Simulation summary

[EV93] MgTiN2 (Pmmn, No. 59) (remark: doubtful): orientationally averaged electronic relative permittivity εr,∞ = 8.728, static refractive index n(0) averaged over directions = 2.954
[r²SCAN] H2Ba2SOI2 (Cm, No. 8): orientationally averaged electronic relative permittivity εr,∞ = 3.772, static refractive index n(0) averaged over directions = 1.942
[GGA-PBEsol] Y2ScInN4 (Cmmm, No. 65), (001) biaxial strain, ε = -1.2% (remark: doubtful): orientationally averaged electronic relative permittivity εr,∞ = 10.10, static refractive index n(0) averaged over directions = 3.178
[GGA-PBEsol] Mg2InSbN4 (Pmn21, No. 31) (remark: doubtful): orientationally averaged electronic relative permittivity εr,∞ = 6.165, static refractive index n(0) averaged over directions = 2.483
[r²SCAN+D4] Rb3K3Hg3Te2Se (Imm2, No. 44): orientationally averaged electronic relative permittivity εr,∞ = 5.666, static refractive index n(0) averaged over directions = 2.380
[r²SCAN] KTlS3 (Cmc21) (remark: doubtful): orientationally averaged electronic relative permittivity εr,∞ = 5.897, static refractive index n(0) averaged over directions = 2.429
[GGA-PBEsol] K4OCl2 (I4/mmm, No. 139) (remark: doubtful): orientationally averaged electronic relative permittivity εr,∞ = 2.571, static refractive index n(0) averaged over directions = 1.603
[GAM] YHf2TaO8 (I-4m2, No. 119): orientationally averaged electronic relative permittivity εr,∞ = 4.733, static refractive index n(0) averaged over directions = 2.175, refractive index difference ne − no = 0.139
[SG4] Na2SnCl6 (P-31m): orientationally averaged electronic relative permittivity εr,∞ = 3.001, static refractive index n(0) averaged over directions = 1.732
[GGA-PBEsol] Sr4ZrPb3O12 (P-1), +1.6% biaxial strain in the (010) plane, other dimensions held (remark: doubtful): orientationally averaged electronic relative permittivity εr,∞ = 5.945, static refractive index n(0) averaged over directions = 2.438
[r²SCAN] In3AlP3As (Amm2, No. 38), (010) biaxial strain, ε = +2.4% (remark: doubtful): orientationally averaged electronic relative permittivity εr,∞ = 9.715, static refractive index n(0) averaged over directions = 3.117
[LDA] ordered Mg0.5Cd0.5O (R3m, No. 160), under 4 GPa pressure (remark: doubtful): orientationally averaged electronic relative permittivity εr,∞ = 4.647, static refractive index n(0) averaged over directions = 2.156